Calculated properties

[LDA on r2SCAN+rVV10 geometries] wurtzite Al0.67Sc0.33N(0001) thin-film capacitor with its top and bottom Mo(110) electrodes shorted together, 8 cation planes thick, ordered alloy with zigzag chains of the rarer cation, bcc Mo strained to fit the film, abrupt single-domain model, with Al in place of the metal of the electrode's first plane at its top interface (remark: not checked against measurements; an electrode reconstructed; such voltages were far off in lab checks, mostly with the wrong sign): built-in bias V_bi (TE minus BE electron barrier, D = 0) = -0.22 V